Q: What does harmonic transition-state theory on r2SCAN+rVV10//rev-vdW-DF2 give for the reaction Cu(acac)2* → Cu(acac)* + acac* on Al-terminated θ-CuAl2(001) precovered with 1.6 CH3CH(CH2)CH3 per nm² (1.83 nm² cell, acac: acetylacetonate) (remark: the same calculation in rev-vdW-DF2 missed its lab check on clean surfaces' barriers; a bond is so stretched that an adsorbate may be little more than its pieces; the layer rearranges into a lower form than its reference; a pose with a barely broken bond is lower; an adsorbed state may be short-lived; it may split as it lands; the surface itself rearranges; counts from the reactant's rearranged layer; no saddle, as the path falls straight to the products; may be too fast, as any rise to the separated fragments isn't counted)?
A: The log10 of the forward rate constant in s⁻¹ (200 °C) is 11.3, the log10 of the forward rate constant in s⁻¹ (300 °C) is 11.5 and the log10 of the forward rate constant in s⁻¹ (400 °C) is 11.7.

Task: estimate the r2SCAN result for a Ga atom (bonded to 4 O at 1.80 to 1.85 Å) in amorphous In-Ga-Zn oxide (In:Ga:Zn = 1:3:2) (defect-free, quenched sample 2) (remark: such values missed their lab check; a learned potential made the glass).
Answer: quadrupole coupling C_Q of ⁷¹Ga -13.2 MHz and field-gradient asymmetry η 0.80

Task: estimate the harmonic transition-state theory on rev-vdW-DF2 result for the reaction Ni(CH2CHCH2)(Cp)* → Ni(CH2CHCH)(Cp)* + H* on Ni/Si-terminated NiSi(111) precovered with 2.6 Si per nm² (1.16 nm² of surface per periodic cell) (remark: this method missed its lab check on clean surfaces' barriers; may be too fast, as any rise to the separated fragments isn't counted).
Answer: log10 of the forward rate constant in s⁻¹ (200 °C) 3.9, log10 of the forward rate constant in s⁻¹ (300 °C) 5.5, log10 of the forward rate constant in s⁻¹ (400 °C) 6.7 and log10 of the reaction probability per collision from the gas (300 °C) 0.0

Task: estimate the r2SCAN on r2SCAN+rVV10 geometries result for an O atom (bonded to 3 Ru of the surface) of adsorbed atomic O on Ru(0001) surface with a monolayer of hydrogen adsorbed at fcc hollow sites (adsorbate coverage of 0.99 per nm²) (remark: at best metastable, as a reacted form is lower; a bond of the surface opens).
Answer: Bader charge of O (ground state) -0.80 e, Bader charge of O (with the core hole, counting its charge) -0.63 e and adsorbate's gain of Bader electrons with the core hole (which overstates the charge transfer) 0.83

Q: What does r2SCAN+rVV10 give for the initially clean α-Al₂O₃(0001) surface after adsorption of 7.3 HBr molecules per nm² (simulation cell with a 1.37 nm² cross-section parallel to the surface) (remark: a rebuilt layer, which a real surface needn't reach; from a provisional projection)?
A: The mean ICOHP of the intact back bonds to Al before the modification (surface O bonded to 1 H of the added atoms) is -5.69 eV and the mean ICOHP of the intact back bonds to Al after the modification (surface O bonded to 1 H of the added atoms) is -4.29 eV.

Q: What does PBEsol at r2SCAN's lattice give for a substitutional F impurity at the O site (F_O) in m-HfO₂ (charge state -1, 3-fold coordinated O site, C1 symmetry)?
A: The mean distance from F to 2 Hf neighbours (for the defect's F) is 2.168 Å.

Task: estimate the HSE06 on r2SCAN geometries result for an O atom (neighbours Zn at 2.08 Å (which has 4 O), In at 2.16 Å (5 O), In at 2.17 Å (3 O), In at 2.28 Å (6 O); 3.81 Å from the defect) at an O vacancy holding one H (charge -1; as H on metal; the missing O was bonded to 2 In, 1 Ga and 1 Zn; nearest metals Zn at 1.8 Å, Ga at 1.9 Å, In at 2.0 Å, In at 2.6 Å and In at 3.8 Å) in amorphous InGaZnO4 of low density (5.24 g/cm³) (remark: such values missed their lab check; a learned potential made the glass; it may ionize in a larger cell; metals trap two of the electrons, and in HSE06 such forms are almost never as stable as charge +1).
Answer: quadrupole coupling C_Q of ¹⁷O -2.69 MHz and field-gradient asymmetry η 0.88

Q: What does r2SCAN+rVV10 give for the reaction Hf(NMe2)4 → C8H23HfN4* + H* (by C-H scission; Hf(NMe2)4 = tetrakis(dimethylamido)hafnium) at a full inhibitor layer of butanethiol (bound by BuSH → C4H9S* + ½ H2; 5.9 per nm²) on Mo(110) (clean surface) (cell footprint 1.54 nm²) (remark: not checked against measurements; from a constrained structure, not a true saddle; the inhibitors move aside, over an unknown barrier)?
A: The transition-state energy (relative to the separated reactants) is 5.45 eV, the activation barrier (from the adsorbed state) is 6.06 eV and the shift of the transition-state energy by the inhibitor (inhibited less uninhibited surface, each at its best site) is 8.69 eV.

Task: estimate the RPBE result for O vacancy close to the Si(001)/Si₄O₅N₂ interface (4.7 Å into the amorphous Si4O5N2 from interface 1, total charge 0, reaction: among the atoms of Si-Si + a free H atom, a step that forms Si-H) (remark: one path at one site in one model; not checked against measurements).
Answer: energy of the final state relative to the neutral site alone and a free H atom -2.50 eV

Q: What does r2SCAN give for BaTiO3 (P4mm) (tetragonal perovskite structure, in tension along [001], other stresses relaxed) (remark: in r2SCAN the structure is unstable, or nearly so, even before it's strained; the structure may change to another form before the highest stress)?
A: The strain energy (at 27.5% tensile strain) is 74.3 meV/atom, the strain energy (at 30% tensile strain) is 85.5 meV/atom, the strain energy (at 32.5% tensile strain) is 98.4 meV/atom, the strain energy (at 35% tensile strain) is 113.4 meV/atom, the strain energy (at 37.5% tensile strain) is 130.7 meV/atom and the strain energy (at 40% tensile strain) is 150.4 meV/atom.

Q: What does TASK give for an O vacancy with added N near the interface of amorphous Al2O3 on amorphous InGaZn4O7 (1.9 Å into the amorphous Al2O3 from interface 1) (remark: one site in one model; includes a wider rearrangement of the stack; the same calculation in HSE06 missed its lab check)?
A: The transition level above valence band of amorphous InGaZn4O7 (+4/0) is 0.81 eV.

Q: What does a collision-limit estimate on ωB97M(2)//PBE0-D3(BJ) give for the gas-phase reaction Mg(Me-amd)2 → Mg(Me-amd) + Me-amd (Me-amd: N,N'-dimethylacetamidinato) (remark: not checked against measurements)?
A: The log10 of an upper bound on the high-pressure rate constant in s⁻¹ (200 °C) is -27.0, the log10 of an upper bound on the high-pressure rate constant in s⁻¹ (300 °C) is -18.7 and the log10 of an upper bound on the high-pressure rate constant in s⁻¹ (400 °C) is -13.0.